GaEt3 adsorbed on bare α-Al2O3(0001), coverage 0.73 per nm², intact | rev-vdW-DF2//r²SCAN+rVV10 (remark: not checked against measurements; at best metastable, as a reacted form is lower in r2SCAN+rVV10) | adsorption energy E_ads (negative = exothermic): -1.85 eV
C2H6/m-HfO2(-111) (clean surface), molecular adsorption, coverage 0.76 nm⁻² | HSE06-D3//r²SCAN+rVV10 | adsorption energy E_ads (negative = exothermic): -0.45 eV
IrF6 adsorbed on Ir(111) precovered with 11.6 Al per nm², 1.03 nm² cell | optB88-vdW//rev-vdW-DF2 (remark: the same calculation in rev-vdW-DF2 missed its lab check on clean surfaces; the surface itself rearranges; an adsorbed state may be short-lived; it may split as it lands; the search may have missed a lower arrangement of the layer) | E_ads (negative if bound): -7.23 eV
PH3 adsorbed on bare W(110), coverage 0.88 per nm², intact | RPBE (remark: the same calculation in r2SCAN+rVV10 missed its lab check; at best metastable, as a reacted form is lower in r2SCAN+rVV10) | adsorption energy E_ads (negative = exothermic): -0.94 eV
AlCl3 on bare Si(111)-(2×2) featuring adatoms and rest atoms, molecular adsorption, coverage 0.65 nm⁻² | RPA@PBEsol//r²SCAN+rVV10 (remark: not checked against measurements; counts from the monomer, though the vapour can be largely dimers) | adsorption energy E_ads (negative = exothermic): -1.77 eV
CF2 adsorbed on hydroxylated β-Ga2O3(010), with 5.8 terminal OH and 5.8 bridging OH per nm², coverage 0.73 per nm², intact | r²SCAN+rVV10 (remark: not checked against measurements; at best metastable, as a reacted form is lower in r2SCAN+rVV10; a bond of the surface opens) | adsorption energy E_ads (negative = exothermic): -1.81 eV
octafluorocyclobutane adsorbed on hydroxylated hexagonal La2O3(0001), with 10.0 OH per nm², molecular adsorption, coverage 0.83 nm⁻² | ωB97M-V//r²SCAN+rVV10 (remark: not checked against measurements; one of several forms of this termination; the surface is metastable, as it has a lower form; a bond of the surface opens) | adsorption energy E_ads (negative = exothermic): -0.50 eV
CuO adsorbed on Cu(111) | optB88-vdW//rev-vdW-DF2 (remark: the same calculation in rev-vdW-DF2 missed its lab check) | E_ads (negative if bound): -4.00 eV | reaction energy of formation from solid copper, gaseous H2O and gaseous H2: 1.48 eV
(2,4-dimethylpentadienyl)(ethylcyclopentadienyl)ruthenium adsorbed on hydroxylated anatase TiO2(001), with 4.7 terminal OH per nm², coverage 0.78 per nm², intact | ωB97M-V//r²SCAN+rVV10 (remark: not checked against measurements; the real surface's reconstruction is left out) | adsorption energy E_ads (negative = exothermic): -1.15 eV
Mo((CH3)3CN)2(N(CH3)2)2 adsorbed on Mo(110) precovered with 2.3 (CH3)3CN per nm², lateral cell area: 1.75 nm² | r²SCAN+rVV10//rev-vdW-DF2 (remark: the same calculation in rev-vdW-DF2 missed its lab check on clean surfaces) | E_ads (negative if bound): -2.18 eV | adsorption energy penalty vs. the clean surface (positive = weaker binding): 3.10 eV
MoF6 on a distorted clean cubic TaN(100) surface, molecular adsorption, coverage 0.65 nm⁻² | r²SCAN+rVV10 (remark: this method missed its lab check; the thin slab distorts; the surface is metastable, as it has a lower form; at best metastable, as a reacted form is lower in r2SCAN+rVV10) | adsorption energy E_ads (negative = exothermic): -5.85 eV
O3 adsorbed on bare α-MoO3(010), coverage 0.77 per nm², intact | RPBE-D3//r²SCAN+rVV10 | adsorption energy E_ads (negative = exothermic): -0.10 eV